hexagonal gadolinium oxide by GGA-PBEsol (remark: doubtful) -> conduction-band effective mass 3.14 mₑ